Computed values

| formula | system | theory | remark | 0 K thermochemical threshold energy [eV] |
|---|---|---|---|---|
| formation of the HfCl2Br⁺/Br⁻ ion pair in electron collisions with free HfCl2Br2 molecules | - | CCSD(T)//ωB97X-D3(BJ) | not checked against measurements | 8.97 |
| electron-attachment-induced cleavage of vapor-phase SbO2F into neutral SbO2 and the atomic fluorine anion | - | CCSD(T)//ωB97X-D3(BJ) | not checked against measurements | 0.57 |
| gas-phase dissociative ionization e⁻ + SiMe2(iPr) → SiMe2 + iPr⁺ + 2 e⁻ | - | CCSD(T)//ωB97X-D3(BJ) | not checked against measurements | 9.78 |
| the gas-phase dissociative ionization e⁻ + GeMe3(NEt2) → GeMe2(NEt2) + CH3⁺ + 2 e⁻ | - | B2GP-PLYP-D3(BJ)//ωB97X-D3(BJ) | not checked against measurements | 13.00 |
| the gas-phase dissociative ionization e⁻ + WCl5(SMe2) → WCl4(SMe2)⁺ + Cl + 2 e⁻ | - | PBE0-D3(BJ)//ωB97X-D3(BJ) | not checked against measurements | 10.09 |
| the gas-phase dissociative ionization e⁻ + PMe2Ph → PMePh + CH3⁺ + 2 e⁻ | - | B2GP-PLYP-D3(BJ)//ωB97X-D3(BJ) | not checked against measurements | 12.72 |
| loss of a neutral Fe atom on electron ionization of gaseous Fe(OH) to leave OH⁺ and 2 free electrons | - | PBE0-D3(BJ)//ωB97X-D3(BJ) | not checked against measurements; a ground state's spin is unsure | 16.46 |
| production of OH⁻ plus SO(OH) by dissociative attachment of a free electron to vapor-phase SO(OH)2 | parent molecule: sulfurous acid | ωB97M-V//ωB97X-D3(BJ) | not checked against measurements | 1.44 |
| the gas-phase dissociative electron attachment e⁻ + Rh(Me-amd)(CO)2 → Rh(CO)2 + Me-amd⁻ | Me-amd: N,N'-dimethylacetamidinato | r²SCAN-D4//ωB97X-D3(BJ) | not checked against measurements | 2.25 |
| the gas-phase dissociative electron attachment e⁻ + PH2(OSiMe3) → PH(OSiMe3)⁻ + H | - | r²SCAN-D4//ωB97X-D3(BJ) | not checked against measurements | 2.32 |
| gas-phase dissociative electron attachment e⁻ + Ir(MeCp)(C2H4) → Ir(C2H4) + MeCp⁻ | - | ωB97M-V//ωB97X-D3(BJ) | not checked against measurements | 2.29 |
| ion-pair process e⁻ + MnBr(CO)5 → [MnBr(CO)4]⁻ + [CO]⁺ + e⁻ (gas phase) | - | ωB97M-V//ωB97X-D3(BJ) | not checked against measurements | 13.17 |